BF3 adsorbed on hydroxylated β-Ga2O3(010), with 5.8 terminal OH and 5.8 bridging OH per nm², coverage 0.73 per nm², intact by HSE06-D3//r2SCAN+rVV10 (remark: not checked against measurements; a bond of the surface opens) -> E_ads (negative for stable adsorption) -1.45 eV
sapphire (Al2O3), point defect Be_Al, total magnetic moment 3 μB for q = +2 and 2 μB for q = +1 by r²SCAN (remark: the spin is unsure; one charge would lose its carrier to a band) -> ΔQ (+2/+1) 1.03 amu^½ Å, largest single-atom relaxation between charge states +2 and +1 0.11 Å